DFT results

compound  space group  functional  formation energy per atom [eV atom⁻¹]
ScNiAl2  Cmcm, orthorhombic  r²SCAN+rVV10  -0.69